First-principles data

Calculations on cubic Ga8As7P [F-43m] with r2SCAN meta-GGA yield a ΔE_f of -0.46 eV per atom. With r2SCAN meta-GGA, we obtain for tetragonal Zr5BN4 [I4/m] a ΔE_f of -1.72 eV per atom. Calculations on a statistically disordered mixed crystal of Sr2V0.375Sn0.625O4 [I4/mmm] with r²SCAN+U yield a ΔE_f of -2.82 eV per atom. With r²SCAN+rVV10, we obtain for CuSe2Cl [P21/c] a ΔE_f of -0.38 eV per atom. Calculations on a random alloy of Ge0.625Fe0.375Se2 [I-42d] with r²SCAN+rVV10 yield a ΔE_f of -0.20 eV per atom. With r2SCAN meta-GGA, we obtain for NaCl-type DySe a ΔE_f of -2.02 eV per atom. Calculations on a random alloy of Ca0.5Sr0.5Ni4O8 [R-3m] with r²SCAN+U yield a ΔE_f of -1.26 eV per atom. With r2SCAN meta-GGA, we obtain for a random alloy of Mn0.75Co0.25Sn2 [I4/mcm] a ΔE_f of 0.04 eV per atom. With r2SCAN meta-GGA, we obtain for a statistically disordered mixed crystal of V0.75Ta0.25B2 [P6/mmm] a ΔE_f of -0.74 eV per atom. With r²SCAN+rVV10, we obtain for a random alloy of Sb2S1.875Se1.125 [Pnma] a ΔE_f of -0.30 eV per atom. With r²SCAN+rVV10, we obtain for a random alloy of Bi0.2As1.8Te3 [R-3m] a ΔE_f of -0.01 eV per atom. With r²SCAN+rVV10, we obtain for antiperovskite La3AlN [Pm-3m] a ΔE_f of -0.91 eV per atom. With r²SCAN+rVV10, we obtain for a statistically disordered mixed crystal of Cu0.5Ag0.5InTe2 [I-42d] a ΔE_f of -0.33 eV per atom. Calculations on a random alloy of Bi12Ti0.333Sn0.667O20 [I23] with r2SCAN meta-GGA yield a ΔE_f of -1.38 eV per atom. With r²SCAN+rVV10, we obtain for monoclinic HfAgCsTe3 [P21/m] a ΔE_f of -0.93 eV per atom. Calculations on a statistically disordered mixed crystal of Sb1.75Rh0.25Se3 [P1] with r²SCAN+rVV10 (remark: The cell didn't keep the structure that is given, since its atoms moved up to 1.3 Å from their sites, so its values are those of a distorted form) yield a ΔE_f of -0.28 eV per atom.